First-principles data

Q: What does HSEsol give for Al2SSe3Tl2 (No. 156)?
A: The lowest optical phonon frequency at Γ (imaginary shown as negative) is 32.10 1/cm.

Task: estimate the DFT-PBEsol result for AlGa3InN5 (No. 44).
Answer: lowest optical phonon frequency at Γ (imaginary shown as negative) 97.83 1/cm

Task: estimate the DFT-PBEsol result for CdHg2S2Se (No. 160).
Answer: lowest optical phonon frequency at Γ (imaginary shown as negative) 23.21 1/cm

Task: estimate the DFT-PBEsol result for GeTaTi (No. 59).
Answer: lowest optical phonon frequency at Γ (imaginary shown as negative) 102.3 1/cm, EPC constant λ 0.403 and conduction-electron mean free path at 300 K 5.254 nm